Calculated properties

At the DFT-r2SCAN level, LaHfSn3 (space group #194) shows a volume of 27 A^3/atom. According to r2SCAN+rVV10, La3P2Se (space group P-3m1) has a density of electronic states at εF of 0.26 per eV per atom. At the DFT-r2SCAN level, Ca5Zn2 (space group C2/c) shows a K0 of 24 GPa. At the DFT-r2SCAN level, MnPaTeS2 (space group #11) shows an E_form of -1.3 eV per atom. According to DFT-r2SCAN, TiTaPt2 (space group P4/mmm) has a minimum Ti–Pt interatomic distance of 2.79 Å and a closest Ta–Ta contact distance of 2.81 Å. At the r2SCAN+rVV10 level, AsP (space group #11) shows an E_form of 0.1 eV per atom. At the DFT-r2SCAN level, LiCe2CuO2Te2 (space group #115) shows a principal EFG component Vzz at the Li site of 0.00 ×10²¹ V/m², a principal EFG component Vzz at the Cu site of -0.62 ×10²¹ V/m², an electric field gradient asymmetry η at the copper nucleus of 0.00, an abs(CQ) for Cu of 3.28 MHz, a highest nuclear quadrupole resonance frequency of copper of 1.64 MHz and a principal EFG component Vzz at the Te site of -11.6 ×10²¹ V/m². According to DFT-r2SCAN, YScIn2O6 (space group #146) has a shear elastic modulus of 66.9 GPa, an elastic modulus (E) of 177 GPa, a ν of 0.33, a density of 5.89 g cm⁻³, an inverse volume compressibility of 166 GPa and a universal elastic anisotropy (AU) of 0.15.